First-principles data

We ran rMGGAC on Fe₆GaGe₂ [P-62m] and found that its DOS within ~0.2 eV of EF is 0.657 states/eV per atom, its degree of spin polarisation around EF is -68.58 % and its max. atomic spin moment ms is 2.647 μ_B.
When La₃Sn₄Ge₂ [C2/m] is calculated with OFR2, the DOS within ~0.2 eV of EF is 0.537 states/eV per atom.
When CoRhF6 [R-3] is calculated with r²SCAN, the DOS within ~0.2 eV of EF is 0.612 states/eV per atom, the degree of spin polarisation around EF is -97.57 % and the max. atomic spin moment ms is 3.017 μ_B.
When WFe₃Si₂ [P4/mmm] is calculated with HSE06, the DOS within ~0.2 eV of EF is 0.232 states/eV per atom.
When SrPdNiZn₅ [Imm2] is calculated with r²SCAN, the DOS within ~0.2 eV of EF is 0.442 states/eV per atom.
When BaMn₂NP [Cmcm] is calculated with r²SCAN (remark: not the ground state; doubtful: it relaxed to a cell whose proportions differ from the given one's by over 8%), the DOS within ~0.2 eV of EF is 0.555 states/eV per atom, the degree of spin polarisation around EF is -41.96 % and the max. atomic spin moment ms is 4.227 μ_B.
When Hf2Rh3 [Immm] (on the lattice of V2Rh3) is calculated with TASK, the DOS within ~0.2 eV of EF is 0.516 states/eV per atom.
When TaMoCo₄Al₂ [P4/mmm] (-0.75% (001) biaxial strain) is calculated with PBEsol, the DOS within ~0.2 eV of EF is 0.762 states/eV per atom, the degree of spin polarisation around EF is -19.83 %, the max. atomic spin moment ms is 0.982 μ_B, the elastic strain energy is 1.008 meV per atom and the average in-plane stress (tensile positive) is -1.435 GPa.